formula, space group, case, method, remark, result
Pt(111) with 5.6 Cl per nm² on its terrace, -, "etch step *PtCl + *Cl → PtCl2(g) (the Pt is an adatom, and takes Cl from the terrace), 1.07 nm² cell", r2SCAN+rVV10, not checked against measurements; its electronic state is in doubt; the open-shell product is less sure, reaction energy with the separated products as the final state 3.13 eV; product desorption energy 3.26 eV; ΔE_des of the volatile product from its most stable adsorbed configuration located 3.61 eV
"tricarbonyl(2,3-dimethylbutadiene)ruthenium adsorbed on TiN(111), with a full layer of NH in the places of the next N", -, "coverage 1.08 per nm², intact", rev-vdW-DF2, not checked against measurements; an idealized termination, adsorbate binding energy E_b (more negative = stronger binding) -0.55 eV
amorphous oxide with a metal composition of In:Ga:Zn = 4:1:1, -, "O atom (bonded to 3 In and 1 Ga; 2.65 Å from the defect) at an O vacancy holding one H (charge -1; as H on metal; the missing O was bonded to 3 In and 1 Zn; nearest metals Ga at 1.7 Å, In at 1.7 Å, In at 2.5 Å, In at 2.9 Å and Zn at 3.2 Å)", r²SCAN, "not checked against measurements; a learned potential made the glass; metals trap two of the electrons, and in HSE06 such forms are almost never as stable as charge +1; without the cell's charged background, about 0.2 eV higher per unit of positive charge; with the core hole its sign may differ", initial-state ΔBE(O 1s) vs. the O mean in the defect-free film 0.10 eV; initial-state ΔBE(O 1s) vs. the same atom without the defect -0.08 eV
hydrogenated amorphous SiCN with 21 atomic percent hydrogen (simulated as Si46N32C26H28), -, "reaction Si-C + H2O → Si-OH + H-C of one molecule with one Si-C bond, at one 1.92 Å bond picked for a low transition state, with the attacked Si bonded to 2 N and 2 C, and the leaving C to 1 H and 3 Si at angles of 84°, 111° and 113° to the bond", r2SCAN on r2SCAN+rVV10 geometries, "barely checked against measurements; the glass is a bond-switching model; other bonds change too; this glass's gap and easiest reactions may be those of defects; probably about 0.2 eV too low, to judge by coupled cluster on molecules; the highest of 2 saddles; a higher saddle may lie on the way", energy barrier relative to the most stable pre-reaction complex at the bond 0.49 eV
surface reaction CH3CNCH(ads) + O(ads) → CH2CNCH(ads) + OH(ads) on Ir(111), -, -, optB88-vdW//rev-vdW-DF2, the same calculation in rev-vdW-DF2 missed its lab check, reaction barrier referenced to the separately adsorbed reactants 1.13 eV
"wz-Al0.75Sc0.25N:Ca,Hf with 8.33% Ca and 8.33% Hf as percentages of all cation sites", -, "stress-free, one quasi-random Al28Sc12Hf4Ca4N48 cell, single domain", LDA, not checked against measurements, elastic stiffness C11 276 GPa; elastic stiffness C12 156 GPa; elastic stiffness C13 138 GPa; elastic stiffness C33 168 GPa; elastic stiffness C44 95 GPa
cubic Y2O3, Ia-3, "interstitial Mo, with the pure elements as reservoirs", HSE06, a lower state may be missing; an unsure finite-size correction; a hybrid suits this metal reservoir poorly; not checked against measurements, formation energy in the +6 charge state with the Fermi level at the valence band maximum -8.49 eV
"a Si dangling bond (backed by one Ge, one O and one Si) near the interface of HfO2/SiO2 on Si0.75Ge0.25(001) strained to Si", -, "0.6 Å into the Si0.75Ge0.25 from interface 1, the upper (001) face of Si0.75Ge0.25 against SiO2, total charge +1, reaction: Si-H + H in a bond of the channel → bare Si + H2", r²SCAN, one path at one site in one model; only H's modes are counted; the same calculation in HSE06 missed its lab check, "ZPE(TS) − ZPE(initial state), H isotope -0.102 eV; zero-point energy correction to the forward activation energy, with deuterium -0.072 eV; ΔE_ZPE,rev (H) -0.005 eV; zero-point energy correction to the reverse barrier for deuterium -0.004 eV; ΔE_ZPE (reaction, H) -0.097 eV; ZPE correction to the reaction energy (D) -0.068 eV"
one Ga atom on defect-free freestanding single-layer 1T-HfSe2, -, -, r2SCAN+rVV10, not checked against measurements; may not be converged, through-plane migration barrier across the sheet from the landing site 3.56 eV
the reaction SiCl(CH3)2* → SiClCH3* + CH3* on W(110), -, -, harmonic transition-state theory on optB88-vdW//rev-vdW-DF2, the same calculation in rev-vdW-DF2 missed its lab check on barriers; further bonds break past the saddle, "log10 of the rate constant of the forward reaction in s⁻¹ at 200 °C 7.0; log10 of the rate constant of the forward reaction in s⁻¹ at 300 °C 8.0; log10 of the rate constant of the forward reaction in s⁻¹ at 400 °C 8.8; common logarithm of the rate constant of the back reaction in s⁻¹ per site, at 300 °C and unit coverages 7.8"
gaseous PbF3, -, name: lead trifluoride, binary-encounter-Bethe (BEB) theory on Hartree-Fock orbitals with an ωB97M-V threshold, "not checked against measurements; too low, as an outer core shell is left out", Maxwellian EII rate coefficient at kT_e = 2 eV 2.3e-17 m³/s; Maxwellian EII rate coefficient at kT_e = 3 eV 3.1e-16 m³/s; Maxwellian EII rate coefficient at kT_e = 5 eV 3.3e-15 m³/s; Maxwellian EII rate coefficient at kT_e = 10 eV 2.5e-14 m³/s
a-Si3N4 slab terminated by NH2 (4.3 nm⁻²) and NH (4.3 nm⁻²), -, "reaction [C5HF6O2]* + Ru(tmm)(CO)3 → [C5HF6O2]Ru(tmm)(CO)2* + CO (Ru(tmm)(CO)3 = tricarbonyl(trimethylenemethane)ruthenium) at a full inhibitor layer of hexafluoroacetylacetone (enol) (bound by Hhfac + NH2* → C5HO2F6* + NH3; 1.7 per nm²), 1.16 nm² cell, gas at 10 Pa", transition-state theory on r2SCAN+rVV10, not checked against measurements; its edge-sharing tetrahedra may be unusually reactive; one patch of a glass that a learned potential made; the slab has a lower form; with estimated vibrations, "log10 of the net rate per site in s⁻¹ at 150 °C, for this reaction in the absence of competing ones -19.5; log10 of the net rate per site in s⁻¹ at 250 °C, for this reaction in the absence of competing ones -15.8; log10 of the net rate per site in s⁻¹ at 350 °C, for this reaction in the absence of competing ones -13.3"
the transition state of the gas-phase abstraction Zn(CH3)2 + H → Zn(CH2)(CH3) + H2, -, doublet path, ωB97X-D3(BJ), -, "C-H distance (breaking bond) 1.37 angstrom; breaking-bond C-H MBO 0.47; length of the forming H–H bond 0.94 angstrom; Mayer BO (H-H, forming) 0.50"
bare m-HfO2(-111) surface, -, "C atom (bonded to 3 H and Si; one of 3 alike) of intact adsorbed SiMe3(NMe2), coverage 0.76 per nm²", HSE06 ΔSCF on r2SCAN+rVV10 geometries, not checked against measurements, C 1s CLS (reference: C bonded to 3 H and 1 Si in gaseous TMSDMA) 0.30 eV
HCOOH adsorbed on bare C54-TiSi2(001), -, "coverage 0.64 per nm², intact", rev-vdW-DF2, "not checked against measurements; the thin slab distorts; the surface is metastable, as it has a lower form", adsorbate binding energy E_b (more negative = stronger binding) -2.05 eV
gas-phase dissociative ionization e⁻ + Fe(CO)3(SMe2) → Fe(CO)2(SMe2) + CO⁺ + 2 e⁻, -, -, ωB97M-V//ωB97X-D3(BJ), not checked against measurements; a ground state's spin is unsure, thermochemical threshold E_th(0 K) 15.60 eV